Calculated properties

rutile MgF2 in P42/mnm, Si on F's site by HSE06 hybrid DFT (remark: a further charge may be stable) -> most positive stable charge 3 e
zinc-blende GaSb in F-43m, S on Sb's site by DD-RSH-CAM (remark: this method missed its lab check) -> most positive stable charge 1 e, lowest stable charge state q 0.00 e
rutile GeO$_2$, point defect $\mathrm{N_{O}}$ by r2SCAN with HSE06 band edges (remark: this method missed its lab check) -> most positive stable charge 0.00 e, lowest stable charge state q -1 e
monoclinic HfO2 in P21/c, As on Hf's site by r2SCAN with HSE06 band edges (remark: this method missed its lab check) -> most positive stable charge 1 e, lowest stable charge state q -1 e
cubic AsGa, point defect $\mathrm{B_{As}}$ by HSE06 hybrid DFT (remark: a further charge may be stable) -> most positive stable charge 0.00 e, lowest stable charge state q -2 e
alpha-N$_4$Si$_3$, point defect $\mathrm{H_{N}}$, substitutional site 2a, coordination number 3 with Si ligands, mean bond length at the site 1.73 Å by HSE06 hybrid DFT (remark: a further charge may be stable) -> most positive stable charge 2 e
2H-WSe2 in P63/mmc, I on Se's site by DD-RSH-CAM (remark: a further charge may be stable; this method missed its lab check) -> most positive stable charge 1 e, lowest stable charge state q 0.00 e
3C-CSi in #216, vanadium on the Si site by r2SCAN with HSE06 band edges (remark: a further charge may be stable; this method missed its lab check) -> most positive stable charge 1 e, lowest stable charge state q 0.00 e
Al$_3$N$_4$Y in #8, point defect $\mathrm{Co_{Y}}$, chemically ordered alloy by r2SCAN with HSE06 band edges (remark: a further charge may be stable; this method missed its lab check) -> most positive stable charge 2 e, lowest stable charge state q -1 e
2H-MoTe$_2$ in #194, point defect $\mathrm{Si_{Mo}}$ by HSE06 hybrid DFT -> most positive stable charge 1 e
tungstenite (S$_2$W) in #194, point defect $\mathrm{Zr_{W}}$ by r2SCAN+rVV10 with HSE06 band edges (remark: a further charge may be stable) -> most positive stable charge 0.00 e, lowest stable charge state q -2 e
2H-MoS$_2$, point defect $\mathrm{Pt_{Mo}}$ by r2SCAN+rVV10 with HSE06 band edges -> most positive stable charge 1 e
ZrO2 in P42/nmc, interstitial B by HSE06 hybrid DFT (remark: a lower state may be missing; this method missed its lab check) -> most positive stable charge 3 e, lowest stable charge state q -1 e
wurtzite InN, point defect $\mathrm{F_{i}}$ by r2SCAN with HSE06 band edges (remark: a lower state may be missing; this method missed its lab check) -> most positive stable charge 0.00 e, lowest stable charge state q -1 e
wurtzite OZn, point defect $\mathrm{Ir_{Zn}}$ by DD-RSH-CAM (remark: a further charge may be stable) -> most positive stable charge 3 e, lowest stable charge state q 0.00 e
zinc-blende AsIn, point defect $\mathrm{Cd_{In}}$ by HSE06 hybrid DFT (remark: this method missed its lab check) -> most positive stable charge 0.00 e, lowest stable charge state q -1 e
As$_2$Se$_3$ in #12, point defect $\mathrm{P_{As}}$, 4i lattice site, nearest-neighbour shell of 3 Se atoms, mean separation 2.47 Å by r2SCAN+rVV10 with HSE06 band edges (remark: a charge may not be stable; a further charge may be stable; this method missed its lab check) -> most positive stable charge 0.00 e
bixbyite In$_2$O$_3$ in #206, point defect $\mathrm{Sn_{In}}$, substitutional site 8a, coordination number 6 with O ligands, mean bond length at the site 2.18 Å by HSE06 hybrid DFT (remark: a further charge may be stable; this method missed its lab check) -> most positive stable charge 1 e, lowest stable charge state q 0.00 e
ordered Hf$_{0.5}$Zr$_{0.5}$O$_2$ in #2, point defect $\mathrm{Si_{i}}$, chemically ordered alloy by r2SCAN with HSE06 band edges (remark: a further charge may be stable; a lower state may be missing) -> most positive stable charge 4 e, lowest stable charge state q 0.00 e
O$_6$Pb$_2$TiZr in #160, vanadium on the Zr site by DD-RSH-CAM (remark: this method missed its lab check) -> most positive stable charge 1 e
zinc-blende ZnSe in F-43m, Ge on Se's site by r2SCAN with HSE06 band edges -> most positive stable charge 2 e, lowest stable charge state q -2 e
wurtzite BeO in P63mc, interstitial Cu by DD-RSH-CAM (remark: a lower state may be missing; the carriers may be the host's own; a charge may not be stable; a further charge may be stable; this method missed its lab check) -> most positive stable charge 3 e
ordered In$_{0.125}$Al$_{0.875}$N in #8, point defect $\mathrm{S_{N}}$, ordered alloy, Wyckoff position 2a, coordinated by 4 Al at an average distance of 1.94 Å by r2SCAN with HSE06 band edges (remark: a further charge may be stable; this method missed its lab check) -> most positive stable charge 1 e, lowest stable charge state q 0.00 e
alpha-GeTe, point defect $\mathrm{Au_{Ge}}$ by HSE06 hybrid DFT (remark: this method missed its lab check) -> most positive stable charge 0.00 e, lowest stable charge state q -1 e
hexagonal BN, point defect $\mathrm{Al_{B}}$ by r2SCAN+rVV10 with HSE06 band edges (remark: a further charge may be stable) -> most positive stable charge 1 e, lowest stable charge state q -2 e
GaInO$_4$Zn in #160, point defect $\mathrm{Pb_{Ga}}$ by r2SCAN with HSE06 band edges (remark: a further charge may be stable; this method missed its lab check) -> most positive stable charge 1 e, lowest stable charge state q 0.00 e
cubic AsB in #216, point defect $\mathrm{W_{i}}$ by DD-RSH-CAM (remark: a lower state may be missing; a charge may not be stable; this method missed its lab check) -> most positive stable charge 2 e
cubic O$_3$Sc$_2$ in #206, point defect $\mathrm{F_{O}}$ by DD-RSH-CAM (remark: this method missed its lab check) -> most positive stable charge 1 e, lowest stable charge state q -1 e
zinc-blende GeSi in F-43m, Ir on Ge's site by DD-RSH-CAM -> most positive stable charge 1 e, lowest stable charge state q -1 e
tetragonal perovskite BaO$_3$Ti, point defect $\mathrm{Sn_{Ba}}$ by DD-RSH-CAM (remark: the perfect host is probably unstable at 0 K; a further charge may be stable) -> most positive stable charge 2 e, lowest stable charge state q 0.00 e
γ-InSe, point defect $\mathrm{N_{Se}}$, substitutional site 3a, coordination number 3 with In ligands, mean bond length at the site 2.65 Å by DD-RSH-CAM (remark: this method missed its lab check) -> most positive stable charge 0.00 e, lowest stable charge state q -1 e
diamond-cubic Ge, point defect $\mathrm{B_{i}}$ by HSE06 hybrid DFT (remark: a lower state may be missing; the guest may have taken a host atom's site; a further charge may be stable; this method missed its lab check) -> most positive stable charge 1 e